{"compound": "Zn₃Mg₂Ca", "space_group": "P4/mmm", "method": "LDA", "density of states within about 0.2 eV of the Fermi level [states/eV per atom]": 0.388}
{"compound": "Y2InCu3", "space_group": "P4mm", "method": "HSE03+SOC", "density of states within about 0.2 eV of the Fermi level [states/eV per atom]": 0.554}
{"compound": "CoMnCaP₂", "space_group": "I-4m2", "method": "HSE06", "density of states within about 0.2 eV of the Fermi level [states/eV per atom]": 0.256, "shear modulus (Hill average) [GPa]": 92.89, "Young's modulus (Hill average) [GPa]": 212.8, "elastic constant C11 [GPa]": 321.9, "elastic constant C12 [GPa]": 69.23, "elastic constant C13 [GPa]": 47.50}
{"compound": "CuRh", "space_group": "P4/nmm", "method": "r2SCAN", "density of states within about 0.2 eV of the Fermi level [states/eV per atom]": 0.936, "mean Fermi velocity [10⁵ m/s]": 2.991, "shear modulus (Hill average) [GPa]": 87.57, "Young's modulus (Hill average) [GPa]": 230.3, "elastic constant C11 [GPa]": 329.2, "elastic constant C12 [GPa]": 140.3}
{"compound": "ZrZnAg2", "space_group": "I-4m2", "method": "HSE06", "density of states within about 0.2 eV of the Fermi level [states/eV per atom]": 0.309, "mean Fermi velocity [10⁵ m/s]": 5.725}
{"compound": "LaCuO", "space_group": "P4/nmm", "method": "LDA", "density of states within about 0.2 eV of the Fermi level [states/eV per atom]": 0.228}
{"compound": "Zn₂Ni₄ScYSr₂", "space_group": "C222", "method": "HSE06", "density of states within about 0.2 eV of the Fermi level [states/eV per atom]": 0.498, "shear modulus (Hill average) [GPa]": 22.58, "Young's modulus (Hill average) [GPa]": 60.59, "Poisson's ratio (Hill average)": 0.342, "longitudinal speed of sound in a polycrystal [km/s]": 4.116, "transverse speed of sound in a polycrystal [km/s]": 2.017}
{"compound": "Al₅Cu", "space_group": "P-3m1", "method": "HSE06", "density of states within about 0.2 eV of the Fermi level [states/eV per atom]": 0.345}